DFT results

Formula & System & Functional & max. bond angle O-Re-O [°] \\
\hline
gaseous ReO3(NH2)⁻ & doublet, anion of: amidotrioxorhenium & ωB97X-D3(BJ) & 116 \\